SrCrIrP2 in I-4m2; r2SCAN; ⟨q_Bader⟩(Sr): 1.45 e; ⟨q_Bader⟩(Cr): 0.94 e; ⟨q_Bader⟩(Ir): -0.70 e; ⟨q_Bader⟩(P): -0.84 e
Ba4SrAu in P21/m; r2SCAN; ⟨q_Bader⟩(Ba): 0.61 e; ⟨q_Bader⟩(Sr): -0.60 e; ⟨q_Bader⟩(Au): -1.86 e
strontium hexahydroxocuprate(II) (Sr2Cu(OH)6) in P2_1/c, monoclinic; r2SCAN+U; ⟨q_Bader⟩(Sr): 1.66 e; ⟨q_Bader⟩(Cu): 1.18 e; ⟨q_Bader⟩(O): -1.32 e; ⟨q_Bader⟩(H): 0.57 e
Hf8C4ON3 in R-3m, rhombohedral; r2SCAN; ⟨q_Bader⟩(Hf): 2.05 e; ⟨q_Bader⟩(C): -2.25 e; ⟨q_Bader⟩(O): -1.51 e; ⟨q_Bader⟩(N): -1.95 e
C12H20CoN6O8S2 in C2/m, monoclinic; r2SCAN+rVV10; ⟨q_Bader⟩(Co): 1.47 e; ⟨q_Bader⟩(C): 0.40 e; ⟨q_Bader⟩(O): -0.95 e; ⟨q_Bader⟩(N): -0.94 e; ⟨q_Bader⟩(H): 0.33 e; ⟨q_Bader⟩(S): 0.15 e
ordered Cs0.25Rb0.75I in Cmmm, orthorhombic; r2SCAN+rVV10; ⟨q_Bader⟩(Cs): 0.80 e; ⟨q_Bader⟩(Rb): 0.83 e; ⟨q_Bader⟩(I): -0.82 e
Li7NbO6 in R3, rhombohedral; r2SCAN; ⟨q_Bader⟩(Li): 0.88 e; ⟨q_Bader⟩(Nb): 2.82 e; ⟨q_Bader⟩(O): -1.50 e
CsSn4O8 in I4/m, tetragonal; r2SCAN; ⟨q_Bader⟩(Cs): 0.87 e; ⟨q_Bader⟩(Sn): 2.41 e; ⟨q_Bader⟩(O): -1.31 e
RaNiH4 in Cmcm, orthorhombic; r2SCAN; ⟨q_Bader⟩(Ra): 1.44 e; ⟨q_Bader⟩(Ni): 0.17 e; ⟨q_Bader⟩(H): -0.40 e
BaEuZnS3 in Cmcm; r2SCAN+rVV10; ⟨q_Bader⟩(Ba): 1.48 e; ⟨q_Bader⟩(Eu): 1.50 e; ⟨q_Bader⟩(Zn): 0.81 e; ⟨q_Bader⟩(S): -1.27 e
K2AgAuH6 in I4/mmm; r2SCAN; ⟨q_Bader⟩(K): 0.83 e; ⟨q_Bader⟩(Ag): 0.09 e; ⟨q_Bader⟩(Au): -0.02 e; ⟨q_Bader⟩(H): -0.29 e
Zr3Cu3Al2 in P63/mcm; r2SCAN; ⟨q_Bader⟩(Zr): 1.15 e; ⟨q_Bader⟩(Cu): -1.57 e; ⟨q_Bader⟩(Al): 0.63 e
Cs3RbV2Br9 in C2/m, monoclinic; r2SCAN+U+rVV10; ⟨q_Bader⟩(Cs): 0.86 e; ⟨q_Bader⟩(Rb): 0.83 e; ⟨q_Bader⟩(V): 1.53 e; ⟨q_Bader⟩(Br): -0.72 e
C40H28N2NiO6 in P-1, triclinic; r2SCAN+rVV10; ⟨q_Bader⟩(N): -1.31 e; ⟨q_Bader⟩(H): 0.07 e; ⟨q_Bader⟩(Ni): 1.32 e; ⟨q_Bader⟩(C): 0.16 e; ⟨q_Bader⟩(O): -1.20 e
BaAgRu2O8 in C2/m, monoclinic; r2SCAN; ⟨q_Bader⟩(Ag): 0.95 e; ⟨q_Bader⟩(Ba): 1.71 e; ⟨q_Bader⟩(Ru): 2.15 e; ⟨q_Bader⟩(O): -0.87 e
La3AgN in Cmcm, orthorhombic; r2SCAN+rVV10; ⟨q_Bader⟩(La): 1.11 e; ⟨q_Bader⟩(Ag): -1.51 e; ⟨q_Bader⟩(N): -1.82 e
ScV3B8 in P6/mmm; r2SCAN; ⟨q_Bader⟩(Sc): 1.49 e; ⟨q_Bader⟩(V): 1.33 e; ⟨q_Bader⟩(B): -0.68 e
Ce4Rh12Si in Im-3m, cubic; r2SCAN; ⟨q_Bader⟩(Ce): 1.45 e; ⟨q_Bader⟩(Rh): -0.59 e; ⟨q_Bader⟩(Si): 1.27 e
Fe3Al2Si in P6_3/mmc, hexagonal; r2SCAN; ⟨q_Bader⟩(Fe): -0.71 e; ⟨q_Bader⟩(Al): 1.43 e; ⟨q_Bader⟩(Si): -0.71 e
Sc2Ni3RhSi4 in P-4m2, tetragonal; r2SCAN; ⟨q_Bader⟩(Sc): 1.64 e; ⟨q_Bader⟩(Ni): -0.98 e; ⟨q_Bader⟩(Rh): -1.33 e; ⟨q_Bader⟩(Si): 0.25 e
Ra2CrNpO6 in Fm-3m, cubic; r2SCAN+U; ⟨q_Bader⟩(Ra): 1.61 e; ⟨q_Bader⟩(Cr): 1.87 e; ⟨q_Bader⟩(Np): 2.60 e; ⟨q_Bader⟩(O): -1.28 e
LaMnNi2 in R-3m; r2SCAN; ⟨q_Bader⟩(La): 1.38 e; ⟨q_Bader⟩(Mn): 0.30 e; ⟨q_Bader⟩(Ni): -0.84 e
Sc2InAl in I4/mmm; r2SCAN; ⟨q_Bader⟩(Sc): 1.26 e; ⟨q_Bader⟩(In): -1.49 e; ⟨q_Bader⟩(Al): -1.02 e
RbAgSeO4 in P6_3, hexagonal; r2SCAN; ⟨q_Bader⟩(Rb): 0.90 e; ⟨q_Bader⟩(Ag): 0.70 e; ⟨q_Bader⟩(Se): 2.91 e; ⟨q_Bader⟩(O): -1.13 e
PbB4O7 in Pmn21; r2SCAN; ⟨q_Bader⟩(Pb): 1.53 e; ⟨q_Bader⟩(B): 2.44 e; ⟨q_Bader⟩(O): -1.61 e
TlSrGeCl5 in C2/c; r2SCAN+rVV10; ⟨q_Bader⟩(Tl): 0.76 e; ⟨q_Bader⟩(Sr): 1.63 e; ⟨q_Bader⟩(Ge): 1.16 e; ⟨q_Bader⟩(Cl): -0.71 e
V3SI3Br4 in Cm, monoclinic; r2SCAN+U+rVV10; ⟨q_Bader⟩(V): 1.53 e; ⟨q_Bader⟩(S): -0.96 e; ⟨q_Bader⟩(I): -0.43 e; ⟨q_Bader⟩(Br): -0.58 e
YbNiAl in P-62m; r2SCAN; ⟨q_Bader⟩(Yb): 1.27 e; ⟨q_Bader⟩(Ni): -1.93 e; ⟨q_Bader⟩(Al): 0.66 e
CaYCu2 in Fm-3m; r2SCAN; ⟨q_Bader⟩(Ca): 1.27 e; ⟨q_Bader⟩(Y): 1.49 e; ⟨q_Bader⟩(Cu): -1.38 e
lithium yttrium iodide (Li3YI6) in C2, monoclinic; r2SCAN+rVV10; ⟨q_Bader⟩(Li): 0.91 e; ⟨q_Bader⟩(Y): 1.98 e; ⟨q_Bader⟩(I): -0.79 e
TiAuSi in Pnma, orthorhombic; r2SCAN; ⟨q_Bader⟩(Ti): 1.39 e; ⟨q_Bader⟩(Au): -1.35 e; ⟨q_Bader⟩(Si): -0.04 e
Rb3Sr2UO6 in C2/m; r2SCAN+U; ⟨q_Bader⟩(Rb): 0.81 e; ⟨q_Bader⟩(Sr): 1.57 e; ⟨q_Bader⟩(U): 2.71 e; ⟨q_Bader⟩(O): -1.38 e